Simulation summary

Zr2Ti5Al13 (P4/mmm)
functional: r²SCAN
density: 3.90 g/cm³
energy above competing phases: 91 meV/atom
cohesive energy: 4.49 eV/atom
states at Fermi level: 0.50 per eV per atom

Y(BF4)3 (P3121)
functional: r²SCAN
density: 2.15 g/cm³
energy above competing phases: 78 meV/atom
cohesive energy: 5.42 eV/atom

rock-salt CaS (Fm-3m)
functional: r2SCAN+rVV10
density: 2.63 g/cm³
energy above competing phases: -400 meV/atom
cohesive energy: 5.13 eV/atom
expt.: density 2.59 g/cm³ (oldhamite, cubic), cohesive energy 4.85 eV per atom (rock-salt)

CsBa5Ti17NbSb24 (Fmm2)
functional: r2SCAN+rVV10
density: 6.48 g/cm³